Computed values

* orthorhombic La2Mg4RuPd (space group Amm2, #38): r²SCAN hyperbolic bandwidth 0.00 eV, ⟨ε_2^inter⟩ (800–2500 nm) 35
* YPt4CuAl2 (space group R-3m): r²SCAN hyperbolic bandwidth 0.00 eV, ⟨ε_2^inter⟩ (800–2500 nm) 39
* monoclinic Zr4CS5 (space group C2/m, #12): r²SCAN hyperbolic bandwidth 0.43 eV, ⟨ε_2^inter⟩ (800–2500 nm) 1.3
* monoclinic Pd3Zn7 (space group C2/m, #12): r²SCAN hyperbolic bandwidth 0.00 eV, ⟨ε_2^inter⟩ (800–2500 nm) 22
* tetragonal Mg4Zn3Sn (space group P4/mmm, #123): r²SCAN hyperbolic bandwidth 0.00 eV, ⟨ε_2^inter⟩ (800–2500 nm) 36
* trigonal K3Li2AlF9 (space group P-3m1, #164): r²SCAN hyperbolic bandwidth 0.59 eV, ⟨ε_2^inter⟩ (800–2500 nm) 1.7
* orthorhombic La2Rh2H5 (space group Imma, #74): r²SCAN hyperbolic bandwidth 0.00 eV, ⟨ε_2^inter⟩ (800–2500 nm) 11
* Au4InSn2Bi (space group I4/mmm): r²SCAN hyperbolic bandwidth 0.00 eV, ⟨ε_2^inter⟩ (800–2500 nm) 47